According to r²SCAN, double perovskite Sr₂ZnMoO₆ in I4/m, No. 87 has a r2SCAN-calculated ε_inf of 4.83.